Computed values

Ag6 cluster adsorbed on clean GaN(101̄0), most stable three-dimensional or standing geometry
functional: r2SCAN+rVV10
shortest Ag-Ag distance within the cluster: 2.58 Å
shortest distance to a surface N atom: 2.17 Å
net Bader charge on the cluster: 0.34 e
net Hirshfeld spin moment on the cluster: 0.0 μB
adhesion energy against the free cluster frozen in this shape (positive if bound): 6.07 eV

Ag_2 adsorbed on F-for-N substituted TiN(111) (the next N layer fully replaced by F), lowest in energy among the flat-lying isomers
functional: r2SCAN+rVV10
remark: an idealized termination
shortest Ag-Ag distance within the cluster: 2.54 Å
shortest distance to a surface F atom: 2.94 Å
net Bader charge on the cluster: 0.10 e
net Hirshfeld spin moment on the cluster: 0.0 μB
adhesion energy against the free cluster frozen in this shape (positive if bound): 0.37 eV

silver cluster (n = 4) on a bare monoclinic-phase HfO₂(1̄11) substrate, lowest in energy among the flat-lying isomers
functional: r2SCAN+rVV10
shortest Ag-Ag distance within the cluster: 2.59 Å
shortest distance to a surface O atom: 2.25 Å
net Bader charge on the cluster: 0.09 e
net Hirshfeld spin moment on the cluster: 0.0 μB
adhesion energy against the free cluster frozen in this shape (positive if bound): 3.23 eV

5-atom Ag cluster on θ-TaN(0001) with a full layer of NH in the sites of the next N, lowest in energy among the flat-lying isomers
functional: DFT (PBEsol)
remark: an idealized termination
shortest Ag-Ag distance within the cluster: 2.63 Å
shortest distance to a surface H atom: 2.58 Å
net Bader charge on the cluster: -0.21 e
net Hirshfeld spin moment on the cluster: 0.0 μB
adhesion energy against the free cluster frozen in this shape (positive if bound): 0.87 eV